r2SCAN+rVV10 and r2SCAN gives dialuminum triselenide [Cc, no. 9] an electron Frohlich coupling of 0.710, an electron polaron binding of 28 meV, an electron polaron mass of 0.43 m_e and a mean longitudinal polar phonon of 39 meV. r²SCAN gives K2ZnSi2O6 [C2221, no. 20] an electron Frohlich coupling of 3.40, an electron polaron binding of 155 meV, an electron polaron mass of 0.97 m_e and a mean longitudinal polar phonon of 44 meV. r²SCAN gives barium aluminum borate difluoride [P63/m, no. 176] an electron Frohlich coupling of 3.19, an electron polaron binding of 164 meV, an electron polaron mass of 0.90 m_e, a hole Frohlich coupling of 12.9 and a mean longitudinal polar phonon of 49 meV. r²SCAN gives Ag5MgSbO6 [P-31c, no. 163] an electron Frohlich coupling of 0.794, an electron polaron binding of 33 meV, an electron polaron mass of 0.42 m_e, a hole Frohlich coupling of 1.45, a hole polaron binding of 61 meV and a hole polaron mass of 1.5 m_e.